DFT results

Within r2SCAN+rVV10, ordered Ba2AsI0.5Cl0.5 (space group P2/m) is found to have a conduction-band density-of-states effective mass of 0.91 m0, a conduction band effective density of states N_c at 300 K of 2.2e+19 cm^-3, an energy separation to the next conduction band of 0.02 eV, a valence-band hole effective mass of 3.0 m0, a hole density-of-states effective mass of 5.6 m0 and a valence band effective density of states N_v at 300 K of 3.3e+20 cm^-3.
dreyerite (BiO4V) was studied in r2SCAN meta-GGA, where its conduction-band density-of-states effective mass equals 6.4 m0, its conduction band effective density of states N_c at 300 K equals 4e+20 cm^-3, its energy separation to the next conduction band equals 0.34 eV, its valence-band hole effective mass equals 0.88 m0, its hole density-of-states effective mass equals 1.7 m0 and its valence band effective density of states N_v at 300 K equals 5.5e+19 cm^-3.
Within r2SCAN+U, NaFe(SO4)F·2H2O (space group P2_1/m) is found to have a conduction-band density-of-states effective mass of 32 m0, a conduction band effective density of states N_c at 300 K of 4.6e+21 cm^-3, a CB1–CB2 separation within the CBM spin channel of 0.06 eV, a hole density-of-states effective mass of 34 m0, a valence band effective density of states N_v at 300 K of 5e+21 cm^-3 and a separation of the two highest valence bands in the VBM spin channel of 1.43 eV.
C12H11ClO4S (space group P-1) was studied in r2SCAN+rVV10, where its conduction-band density-of-states effective mass equals 2.8 m0, its conduction band effective density of states N_c at 300 K equals 1.2e+20 cm^-3, its energy separation to the next conduction band equals 0.26 eV, its valence-band hole effective mass equals 6.1 m0, its hole density-of-states effective mass equals 6.1 m0 and its valence band effective density of states N_v at 300 K equals 3.8e+20 cm^-3.
BiAl(PO4)2 (space group C2/m) was studied in r2SCAN meta-GGA, where its conduction-band density-of-states effective mass equals 4.9 m0, its conduction band effective density of states N_c at 300 K equals 2.7e+20 cm^-3, its energy separation to the next conduction band equals 0.99 eV, its valence-band hole effective mass equals 2.2 m0, its hole density-of-states effective mass equals 5.3 m0 and its valence band effective density of states N_v at 300 K equals 3.1e+20 cm^-3.
Within r2SCAN meta-GGA, FeSTe (space group Pmn2_1) is found to have a conduction-band density-of-states effective mass of 2.3 m0, a conduction band effective density of states N_c at 300 K of 8.8e+19 cm^-3, an energy separation to the next conduction band of 0.00 eV, a valence-band hole effective mass of 0.85 m0, a hole density-of-states effective mass of 1.2 m0 and a valence band effective density of states N_v at 300 K of 3.4e+19 cm^-3.
Within r2SCAN+U+rVV10, BaCl6CrK (space group P-31c) is found to have a conduction-band density-of-states effective mass of 6.2 m0, a conduction band effective density of states N_c at 300 K of 3.9e+20 cm^-3, a CB1–CB2 separation within the CBM spin channel of 0.00 eV, an exchange splitting between the conduction band minima of the two spin channels of 1.33 eV, a valence-band hole effective mass of 14 m0 and a hole density-of-states effective mass of 12 m0.
Within r2SCAN+U, Mn2O6Th (space group C2/m) is found to have a conduction-band density-of-states effective mass of 2.9 m0, a conduction band effective density of states N_c at 300 K of 1.2e+20 cm^-3, a CB1–CB2 separation within the CBM spin channel of 0.36 eV, a valence-band hole effective mass of 3.1 m0, a hole density-of-states effective mass of 8.0 m0 and a valence band effective density of states N_v at 300 K of 5.7e+20 cm^-3.
NaAc(CO3)2 (space group Pmc21) was studied in r2SCAN meta-GGA, where its conduction-band density-of-states effective mass equals 0.89 m0, its conduction band effective density of states N_c at 300 K equals 2.1e+19 cm^-3, its energy separation to the next conduction band equals 0.20 eV, its valence-band hole effective mass equals 5.1 m0, its hole density-of-states effective mass equals 7.0 m0 and its valence band effective density of states N_v at 300 K equals 4.7e+20 cm^-3.
Within r2SCAN+rVV10, TlPuSe2 (space group P63/mmc) is found to have a conduction-band density-of-states effective mass of 7.5 m0, a conduction band effective density of states N_c at 300 K of 5.2e+20 cm^-3, a CB1–CB2 separation within the CBM spin channel of 0.00 eV, a valence-band hole effective mass of 0.65 m0, a hole density-of-states effective mass of 1.1 m0 and a valence band effective density of states N_v at 300 K of 2.9e+19 cm^-3.
Be2O8P2Pb (space group P2_1/c) was studied in r2SCAN meta-GGA, where its conduction-band density-of-states effective mass equals 2.7 m0, its conduction band effective density of states N_c at 300 K equals 1.1e+20 cm^-3, its energy separation to the next conduction band equals 0.03 eV, its valence-band hole effective mass equals 8.3 m0, its hole density-of-states effective mass equals 14 m0 and its valence band effective density of states N_v at 300 K equals 1.3e+21 cm^-3.
Within r2SCAN meta-GGA, EuMnOSe (space group Cmc2_1) is found to have a conduction-band density-of-states effective mass of 2.8 m0, a conduction band effective density of states N_c at 300 K of 1.2e+20 cm^-3, a CB1–CB2 separation within the CBM spin channel of 0.01 eV, a valence-band hole effective mass of 39 m0, a hole density-of-states effective mass of 25 m0 and a valence band effective density of states N_v at 300 K of 3.2e+21 cm^-3.
La2O2Pd (space group I4/mmm) was studied in r2SCAN meta-GGA, where its conduction-band density-of-states effective mass equals 2.8 m0, its conduction band effective density of states N_c at 300 K equals 1.2e+20 cm^-3, its energy separation to the next conduction band equals 0.00 eV, its valence-band hole effective mass equals 0.23 m0, its hole density-of-states effective mass equals 0.97 m0 and its valence band effective density of states N_v at 300 K equals 2.4e+19 cm^-3.
Within r2SCAN+rVV10, Rb4Hg3Cl10 (space group I4/mmm) is found to have a conduction-band density-of-states effective mass of 0.43 m0, a conduction band effective density of states N_c at 300 K of 7.2e+18 cm^-3, an energy separation to the next conduction band of 1.02 eV, a valence-band hole effective mass of 0.75 m0, a hole density-of-states effective mass of 1.2 m0 and a valence band effective density of states N_v at 300 K of 3.2e+19 cm^-3.
Within r2SCAN+rVV10, CaCl6RbRu (space group P312) is found to have a conduction-band density-of-states effective mass of 14 m0, a conduction band effective density of states N_c at 300 K of 1.3e+21 cm^-3, a CB1–CB2 separation within the CBM spin channel of 1.27 eV, a valence-band hole effective mass of 20 m0, a hole density-of-states effective mass of 16 m0 and a valence band effective density of states N_v at 300 K of 1.5e+21 cm^-3.
PbV2O6 (space group Pnma) was studied in r2SCAN meta-GGA, where its conduction-band density-of-states effective mass equals 12 m0, its conduction band effective density of states N_c at 300 K equals 9.9e+20 cm^-3, its energy separation to the next conduction band equals 0.00 eV, its valence-band hole effective mass equals 2.1 m0, its hole density-of-states effective mass equals 3.1 m0 and its valence band effective density of states N_v at 300 K equals 1.4e+20 cm^-3.
Rb4OsN3 (space group P-1) was studied in r2SCAN+rVV10, where its conduction-band density-of-states effective mass equals 1.1 m0, its conduction band effective density of states N_c at 300 K equals 2.8e+19 cm^-3, its CB1–CB2 separation within the CBM spin channel equals 0.11 eV, its hole density-of-states effective mass equals 18 m0, its valence band effective density of states N_v at 300 K equals 1.9e+21 cm^-3 and its separation of the two highest valence bands in the VBM spin channel equals 2.02 eV.
Cl6CrFr2K (space group Fm-3m) was studied in r2SCAN+U+rVV10, where its conduction-band density-of-states effective mass equals 2.9 m0, its conduction band effective density of states N_c at 300 K equals 1.3e+20 cm^-3, its CB1–CB2 separation within the CBM spin channel equals 0.04 eV, its valence-band hole effective mass equals 11 m0, its hole density-of-states effective mass equals 12 m0 and its valence band effective density of states N_v at 300 K equals 1.1e+21 cm^-3.
C8H10F2N6O3 (space group P-1) was studied in r2SCAN+rVV10, where its conduction-band density-of-states effective mass equals 3.2 m0, its conduction band effective density of states N_c at 300 K equals 1.4e+20 cm^-3, its energy separation to the next conduction band equals 0.06 eV, its valence-band hole effective mass equals 15 m0, its hole density-of-states effective mass equals 7.8 m0 and its valence band effective density of states N_v at 300 K equals 5.5e+20 cm^-3.
Within r2SCAN meta-GGA, ordered Sr0.75Ca0.25ClF (space group P4mm) is found to have a conduction-band density-of-states effective mass of 0.61 m0, a conduction band effective density of states N_c at 300 K of 1.2e+19 cm^-3, an energy separation to the next conduction band of 0.29 eV, a valence-band hole effective mass of 4.9 m0, a hole density-of-states effective mass of 7.3 m0 and a valence band effective density of states N_v at 300 K of 5e+20 cm^-3.
Br4K2Sn (space group P2_12_12) was studied in r2SCAN+rVV10, where its conduction-band density-of-states effective mass equals 1.6 m0, its conduction band effective density of states N_c at 300 K equals 5.2e+19 cm^-3, its energy separation to the next conduction band equals 0.00 eV, its valence-band hole effective mass equals 1.3 m0, its hole density-of-states effective mass equals 1.5 m0 and its valence band effective density of states N_v at 300 K equals 4.8e+19 cm^-3.
ordered Mg0.5Cd0.5S (space group Cm) was studied in r2SCAN meta-GGA, where its conduction-band density-of-states effective mass equals 0.24 m0, its conduction band effective density of states N_c at 300 K equals 3e+18 cm^-3, its energy separation to the next conduction band equals 1.55 eV, its valence-band hole effective mass equals 1.1 m0, its hole density-of-states effective mass equals 1.7 m0 and its valence band effective density of states N_v at 300 K equals 5.6e+19 cm^-3.
C19H12N2O2S (space group P-1) was studied in r2SCAN+rVV10, where its conduction-band density-of-states effective mass equals 8.7 m0, its conduction band effective density of states N_c at 300 K equals 6.5e+20 cm^-3, its energy separation to the next conduction band equals 0.03 eV, its valence-band hole effective mass equals 6.2 m0, its hole density-of-states effective mass equals 7.4 m0 and its valence band effective density of states N_v at 300 K equals 5.1e+20 cm^-3.
Within r2SCAN+rVV10, Br4EuK2 (space group Pbam) is found to have a conduction-band density-of-states effective mass of 0.26 m0, a conduction band effective density of states N_c at 300 K of 3.3e+18 cm^-3, a CB1–CB2 separation within the CBM spin channel of 0.33 eV, an exchange splitting between the conduction band minima of the two spin channels of 0.20 eV, a hole density-of-states effective mass of 33 m0 and a valence band effective density of states N_v at 300 K of 4.8e+21 cm^-3.